Simulation summary

amorphous HfO2 with 6.7 OH per nm², reaction [C6H6N]* + HfCp(OMe)3 → OMe* + [C6H6N]Hf(C5H5)(OMe)2 (HfCp(OMe)3 = (cyclopentadienyl)trimethoxohafnium) at a full inhibitor layer of aniline (bound by aniline + OH* → C6H6N* + H2O; 4.2 per nm²), less one molecule per cell,, 1.19 nm² cell / HSE06-D3(BJ)//r2SCAN+rVV10 (remark: not checked against measurements; one patch of a glass that a learned potential made) / reaction energy (from the separated reactants to the separated products) 0.32 eV
wurtzite CoO(0001) with 5.7 bridging OH per nm² (a model of cobalt's native oxide), reaction [C6H6N]* + Ru(tmm)(CO)3 → [C6H6N]Ru(tmm)(CO)2* + CO (Ru(tmm)(CO)3 = tricarbonyl(trimethylenemethane)ruthenium) at a full inhibitor layer of aniline (bound by aniline + OH* → C6H6N* + H2O; 3.6 per nm²), less one molecule per cell,, 1.40 nm² cell / HSE06-D3(BJ)//r2SCAN+rVV10 (remark: not checked against measurements; other bonds change too) / reaction energy (from the separated reactants to the adsorbed products) 1.40 eV / reaction energy (from the separated reactants to the separated products) 1.54 eV
clean Ir(111) surface, reaction Ru(EtCp)2 → Ru(EtCp)* + EtCp* (Ru(EtCp)2 = bis(ethylcyclopentadienyl)ruthenium), 1.02 nm² surface unit cell / RPBE//r2SCAN+rVV10 (remark: not checked against measurements) / reaction energy (from the separated reactants to the adsorbed products, with the surface annealed) -0.05 eV
H-terminated Si0.5Ge0.5(100)-(2×1) (one H per dimer atom), reaction Si-H* + Hf(NEtMe)4 → Si-NEtMe* + HfH(NEtMe)3 (Hf(NEtMe)4 = tetrakis(ethylmethylamido)hafnium), 1.22 nm² surface unit cell / rev-vdW-DF2//r2SCAN+rVV10 (remark: not checked against measurements; one random arrangement of the alloy) / reaction energy (from the separated reactants to the adsorbed products) -0.40 eV / reaction energy (from the separated reactants to the separated products) 0.33 eV / desorption energy of the gaseous product 0.73 eV
W(110), with half a layer of O in threefold hollows (2×1), reaction Hf(NMe2)4 → C8H23HfN4* + H* (by C-H scission, on the surface's metal atoms; Hf(NMe2)4 = tetrakis(dimethylamido)hafnium) at a full inhibitor layer of butanethiol (bound by BuSH → C4H9S* + ½ H2; 5.3 per nm²), less one molecule per cell,, 1.70 nm² cell / optB88-vdW//r2SCAN+rVV10 (remark: not checked against measurements; a product has no bond to the surface, and might desorb; the reference layer relaxed to a lower form) / reaction energy (from the separated reactants to the adsorbed products) 0.14 eV
clean Ru(0001) surface, reaction C6H17N2Si* → CH2* + C5H15N2Si* at a full inhibitor layer of bis(dimethylamino)dimethylsilane (bound by SiMe2(NMe2)2 → SiC6H17N2* + ½ H2; 1.9 per nm²), 1.57 nm² surface unit cell / rev-vdW-DF2//r2SCAN+rVV10 (remark: r2SCAN+rVV10 missed its lab check on layers' densities and losses; the products may lie far above their lowest places) / reaction energy (to the adsorbed products) -0.31 eV
amorphous RuO2 film on Ru(0001) bearing 3.8 OH/nm² (model of the native oxide on Ru), reaction [C6H6N]* + MoCl5 → Cl* + [C6H6N]MoCl4 at a full inhibitor layer of aniline (bound by aniline + OH* → C6H6N* + H2O; 3.8 per nm²), 1.57 nm² surface unit cell / r2SCAN+rVV10 (remark: not checked against measurements; its electronic state is in doubt; one patch of a glass that a learned potential made) / reaction energy (from the separated reactants to the separated products) -0.01 eV
clean Cu(111) surface, reaction Cu(dmap)2 → C10H23CuN2O2* + H* (by C-H scission; Cu(dmap)2 = bis(1-dimethylamino-2-propoxo)copper), 1.48 nm² surface unit cell / rev-vdW-DF2//r2SCAN+rVV10 (remark: not checked against measurements) / reaction energy (from the separated reactants to the adsorbed products, with the surface annealed) -1.85 eV
a-SiO2 slab with 4.1 surface OH per nm², reaction RuCpEt(CO)2 → Ru(C5H5)Et(CO)* + CO (RuCpEt(CO)2 = dicarbonyl(cyclopentadienyl)(ethyl)ruthenium) at a full inhibitor layer of bis(dimethylamino)dimethylsilane (bound by SiMe2(NMe2)2 + H* → SiC4H12N* + C2H7N; 2.1 per nm²), 1.45 nm² surface unit cell / ωB97M-V//r2SCAN+rVV10 (remark: not checked against measurements; one patch of a glass that a learned potential made; the slab has a lower form) / reaction energy (from the separated reactants to the adsorbed products) 1.36 eV / reaction energy (from the separated reactants to the separated products) 1.51 eV
clean Mo(110) surface, reaction [C5H4N]* + MoO2Cl2 → Cl* + [C5H4N]MoO2Cl* at a full inhibitor layer of pyridine (bound by pyridine → C5H4N* + ½ H2; 4.6 per nm²), 1.54 nm² surface unit cell / r2SCAN+rVV10 (remark: not checked against measurements) / reaction energy (from the separated reactants to the adsorbed products) -0.54 eV
clean TiN(100) surface, reaction [C4H9S]* + ZnEt2 → Et* + [C4H9S]ZnEt (ZnEt2 = diethylzinc) at a full inhibitor layer of butanethiol (bound by BuSH → C4H9S* + ½ H2; 5.6 per nm²), 1.78 nm² surface unit cell / rev-vdW-DF2//r2SCAN+rVV10 (remark: not checked against measurements; other bonds change too; the reference layer relaxed to a lower form) / reaction energy (from the separated reactants to the separated products) 2.21 eV
amorphous WO3 with 4.1 OH per nm² (a model of tungsten's native oxide), reaction O-H* + MoO2Cl2 → O-MoO2Cl* + HCl at a full inhibitor layer of trimethoxy(propyl)silane (bound by Si(nPr)(OMe)3 + H* → SiC5H13O2* + CH4O; 2.0 per nm²), less one molecule per cell,, 1.46 nm² cell / r2SCAN+rVV10 (remark: not checked against measurements; one patch of a glass that a learned potential made) / reaction energy (from the separated reactants to the adsorbed products) -0.52 eV